DFT results

Li2TaNbO6 (P4/m) by GW (G0W0 from PBEsol) -> computed band-gap energy 3.18 eV
2H-WSe2 (P63/mmc), +4.5% shear strain between [1-100] and [0001] by GGA-PBEsol -> computed band-gap energy 0.82 eV; vs experiment: unstrained WSe2 (layer-type, P63/mmc): band gap 1.2 eV